Computed values

Compound  Space group  Case  Theory  Remark  Surface energy [J/m2]
Sr4TiNb3O12(110) surface  Im-3m  -  r2SCAN  -  1.5
wurtzite MgS(10-10) surface  -  -  r2SCAN+rVV10  -  0.7
TbFe6Ge4(02-21) surface  R-3m  -  r2SCAN  -  1.4
HoScPd(012) surface  Pnma  -  r2SCAN  -  1.4
TlSb2I3(100) surface  C2/m  -  r2SCAN+rVV10  -  0.1
BaSr8La3O12(001) surface  P4/mmm  -  r2SCAN  -  0.5
CaSnBi2(103) surface  I-42d  -  r2SCAN  perhaps lowered by a distortion  0.2
benitoite-type BaZrSi3O9(10-12) surface  -  -  r2SCAN  -  1.4
Mg5Tl2Ga(001) surface  I4/mcm  -  r2SCAN  -  0.6
Hf3TiN4  I4/mmm  (001) surface  PBEsol  -  1.6
LaNbO4(100) surface  Cmc2_1  -  r2SCAN  -  1.0
Sc4ZrAu5(100) surface  P4/m  -  r2SCAN  perhaps lowered by a distortion  1.4
CrTc2C2  P63/mmc  (10-12) surface, no spin  PBEsol  -  3.6
hexagonal Laves phase WBe2(10-11) surface  -  -  r2SCAN  -  3.6
Ca3Bi2O8(211) surface  I4_1/a  -  r2SCAN  perhaps lowered by a distortion  0.8
NaFeS2(110) surface  Pna2_1  -  r2SCAN  -  0.5
CaLaFeO4(131) surface  Cmc2_1  -  r2SCAN+U  -  1.1
InSn4(0001) surface  P6/mmm  -  PBEsol  -  0.5
Sc4AlO3  P63/mmc  (10-11) surface  r2SCAN  -  1.4
MgAl2SiP4(110) surface  Pmn2_1  -  r2SCAN+rVV10  -  1.0
ScTiH4(201) surface  P4/mmm  -  r2SCAN+rVV10  -  1.6
TiAl5(0001) surface  P6_322  -  r2SCAN  -  1.3
LiCuSe(110) surface  F-43m  -  r2SCAN  -  0.4
Sc2Si3  Fdd2  (131) surface  r2SCAN  -  1.2